Compound & Symmetry & Theory & Shortest distance from Ti to its first shell of neighbours [Å] & Longest distance from Ti to its first shell of neighbours [Å] \\
\hline
C₆MoNb₂TaTi₂ & C2 & DFT (r2SCAN) & 2.175 & 2.211 \\